First-principles data

rhombohedral TaNbRuCo3 (R3m) (+2.4% biaxial strain in the (11-20) plane, other dimensions held) was studied in r2SCAN meta-GGA, where its calculated band gap equals 0.00 eV.